Computed values

crystal; space group; method; atomic volume [Å³ per atom]
ZnHfAs2; R-3m; DFT (r2SCAN); 20